First-principles data

formula, space group, system, theory, remark, result
Ga7Al3, P-1, "Sn substituting for Ga (site 4 of 4), 1 in 28", SOGGA, "doubtful: the cells may differ in a second way, such as a distortion that only some of them made, so their differences needn't come from the stated change", N(E) within ~0.4 eV of E_F 0.367 states/eV per atom
intermetallic Ca₂PtAu, Amm2, "neutral platinum antisite on the gold site, 24-atom cell, from the pure elements", r2SCAN, -, formation enthalpy -0.24 eV
niobium iron telluride NbFe₂Te₃, P2₁/m, -, PBEsol+DMFT, -, largest long-lived d-shell local moment in the paramagnetic state 2.361 Bohr magnetons; largest instantaneous d-electron local moment 2.627 Bohr magnetons
WRh3, Pmmn, -, TM, doubtful: it includes the strain energy of another functional's geometry, ΔH_f -0.25 eV/atom
1T-titanium disulphide, -, -, r2SCAN, -, computed E_LUMO − E_HOMO 0.114 eV
Hf3IrAl3Si2, P-62m, "(10-10) surface, 22.7 Å film", HSE06, -, computed VBM–CBM gap 0.00 eV
Mg4Ga2N, I41/amd, -, r2SCAN, -, volume 16.1 Å3/atom
Cd5S2Se3, I-4m2, "(100) surface, 6.3 Å film", r2SCAN, -, surface formation energy 0.43 J m⁻²
M-type lutetium orthotantalate, C2/c, "antimony replacing lutetium, 1 in 4", MACE-MPA-0+D3(BJ) (machine-learned potential), -, substitution energy 7.12 eV
intermetallic LiTaCoAl, F4̄3m, -, TASK, -, electron band mass 0.65 m₀
cerium bromide Ce₂Br₅, P2₁/m, "(001) facet, 13.4 Å film", MS1, -, ionization potential 4.30 eV
lithium barium copper phosphide LiBa₂CuP₂, P6̄m2, "(112̄0) facet, 6.4 Å film", WC, -, ionization potential 2.42 eV
cesium hexafluoroiodate(V), R3̄, -, r2SCAN+SOC, doubtful, direction-averaged hole mass m_h (harmonic mean) 4.444 m₀
Ru8Si3Ge9, P1, -, PET-MAD-S 1.6 (machine-learned potential), "doubtful: the cells may differ in a second way, such as a distortion that only some of them made, so their differences needn't come from the stated change", ΔH_f -0.38 eV/atom
intermetallic Fe₄Pt₃Pd₂, C2/m, "(001) facet, 7.7 Å film", r2SCAN+SOC, -, magnetic moment 1.68 μB/atom
titanium ruthenium phosphide TiRuP, P6̄2m, "(101̄0) facet, 21.5 Å film", r2SCAN, -, surface formation energy 2.49 J m⁻²
zirconium tantalum silicide ZrTa₂Si₂, P4/mbm, "tungsten replacing zirconium, 1 in 6", optB88-vdW, -, N(E) within ~0.4 eV of E_F 0.437 states/eV per atom
Cs5F4Cl, C2/m, "(100) surface, 12.5 Å film", PBEsol, -, ionization potential 4.66 eV
intermetallic TaCu₂Al, P4mm, "(110) facet, 9.9 Å film", HISS, -, vacuum work function 4.34 eV
intermetallic FeCo₂Pt, P4mm, -, r2SCAN, -, N(E) within ~0.2 eV of E_F 0.780 states/eV per atom; mean Fermi velocity ⟨v_F⟩ 3.606 10⁵ m/s; spin polarisation of the electronic states near the Fermi level -64.13 %; max. atomic spin moment m_s 3.037 Bohr magnetons
NbSi7C8, P-4m2, "In substituting for Si (site 3 of 3), 1 in 14", r2SCAN, -, lattice parameter a 6.325 angstrom; lattice parameter c 4.470 angstrom; avg. dopant–NN distance (4 neighbors) 2.147 angstrom; volumetric strain based on volume per atom 3.058 %
BiGaNi₂TiHf, Fdd2, -, HSE06, -, volume 17.3 Å3/atom
niobium vanadium carbide Nb₂V₂C₃, C2/m, "chromium replacing vanadium, 10% Cr", r2SCAN, -, N(E) within ~0.4 eV of E_F 0.485 states/eV per atom
intermetallic MgRuGa₂, P2₁/c, "(010) facet, 7.4 Å film", LDA, doubtful: it includes the strain energy of another functional's geometry, surface formation energy 1.83 J m⁻²